DFT results

trigonal CaMg2Sb2 (space group P-3m1), +1.5% biaxial strain in the (0001) plane, other dimensions held by DFT-PBEsol → mean nearest-neighbour distance 2.953 angstrom, shortest Mg–neighbor distance in the first coordination shell 2.875 angstrom, longest Mg–neighbour distance in the first coordination sphere 2.920 angstrom